DFT results

formula	system	method	remark	shortest distance from the molecule's Hf to an inhibitor's O [Å]	vertical distance of the precursor's Hf above the undisturbed layer's highest heavy atom [Å]	net Bader charge of the adsorbed molecule [e]
bare platinum(111)	tetrakis(dimethylamido)hafnium adsorbed on a full inhibitor layer of ethanol (bound by EtOH → C2H5O* + ½ H2; 4.2 per nm²), less one molecule per cell,, 1.67 nm² cell	r2SCAN+rVV10	-	2.24	1.5	0.71
a-Si3N4 with 4.3 NH2/nm² and 4.3 NH/nm²	tetrakis(dimethylamido)hafnium adsorbed on a full inhibitor layer of acetylacetone (enol) (bound by Hacac + NH2* → C5H7O2* + NH3; 3.4 per nm²), 1.16 nm² cell	r2SCAN+rVV10	one patch of a glass that a learned potential made; the slab has a lower form	2.34	2.3	-0.01